First-principles data

We ran r2SCAN on TiV2W (F-43m) and found that its optical absorption per unit volume of a small spherical particle in water between 400 and 700 nm is 12 μm²/μm³ and its optical absorption per unit volume of a small spherical particle in water between 700 and 1350 nm is 4.7 μm²/μm³.
When β-MgAgSb (P4/nmm) is calculated with r2SCAN, the optical absorption per unit volume of a small spherical particle in water between 400 and 700 nm is 6.1 μm²/μm³ and the optical absorption per unit volume of a small spherical particle in water between 700 and 1350 nm is 1.9 μm²/μm³.
We ran r2SCAN on copper aluminum selenide (R3m) and found that its optical absorption per unit volume of a small spherical particle in water between 400 and 700 nm is 4.4 μm²/μm³ and its optical absorption per unit volume of a small spherical particle in water between 700 and 1350 nm is 0.71 μm²/μm³.
When LaRhC2 (Amm2) is calculated with r2SCAN, the optical absorption per unit volume of a small spherical particle in water between 400 and 700 nm is 13 μm²/μm³ and the optical absorption per unit volume of a small spherical particle in water between 700 and 1350 nm is 2.1 μm²/μm³.